Compound  Symmetry  Case  Theory  Remark  Volume [Å³ per atom]
Rh₂Ta  Cmcm, #63  (010) in-plane biaxial strain of -3.6%  SevenNet-l3i5 (machine-learned potential)  -  15.0
Cu₂SrO₂  I4₁/amd, #141  -  MACE-MPA-0 (machine-learned potential)  -  15.1
AlSc₂Y₂N₅  R3m, #160  uniaxial strain ε = +2% along [1-100]  PET-OMAD-S+D3(BJ) (machine-learned potential)  -  11.6
Mn₅S₄Se  Cm, #8  -  DFT (PBEsol)  not the ground state  21.2